Formula & Symmetry & Case & Theory & Result \\
\hline
YLaS2 & #166 & - & GGA-PBEsol & electron-phonon resistivity at 300 K 15.6 micro-ohm cm \\
SnIn2Pd9 & #164 & - & revTPSS & DOS near E_F (about ±0.4 eV) 0.697 states/eV per atom \\
Bi2CdZn3P2N8 & #1 & - & GGA-PBEsol & electron effective mass m* 0.53 mₑ \\
Ag2La2Ca2SeS5 & #8 & - & WC & harmonic mean of the directional hole effective masses 0.444 mₑ \\
BeMgGe2As4 & #82 & - & r2SCAN meta-GGA & electron effective mass m* 0.21 mₑ \\
In3Ga2AlN6 & P3m1 & - & r2SCAN meta-GGA & volume 13.3 Å³/atom \\
Zn2BeMgS4 & #156 & - & HSE06 hybrid DFT & volume 19.2 Å³/atom \\
AlGa2P2As & #156 & +3.6% biaxial strain in the (0001) plane, other dimensions held & GFN1-xTB (tight binding) & strain energy 26.59 meV/atom; half-trace of the in-plane stress tensor (compression negative) 4.874 GPa \\
ordered ZrIn0.5Al0.5 & #123 & +0.5% biaxial strain in the (100) plane & SCAN & DOS near E_F (about ±0.2 eV) 0.611 states/eV per atom; Fermi-surface average of v_F 4.374 10⁵ m/s; strain energy 0.700 meV/atom; half-trace of the in-plane stress tensor (compression negative) 1.070 GPa \\
Ti4C & I41/amd & on the lattice of V4C & DFT-LDA & DOS near E_F (about ±0.2 eV) 0.981 states/eV per atom \\
RuCo2Ga & Fm-3m & - & HSE06 hybrid DFT & net spin moment 1.28 μB per atom \\
Li2RbSb & #225 & - & HSE06 hybrid DFT & softest optical mode frequency at q = 0 (negative if unstable) 91.63 cm^-1 \\